Simulation summary

RPBE on rescaled r2SCAN geometries gives cleavage on the (01-12) plane of Sb in R-3m (A7 structure, cut between atomic planes 2.92 Å apart) (remark: not checked against measurements) an ideal work of separation W$_{sep}$ to create two unrelaxed surfaces of 0.692 J m⁻² and a maximum traction under rigid separation (estimated at the r2SCAN peak-traction opening) of 5.79 GPa.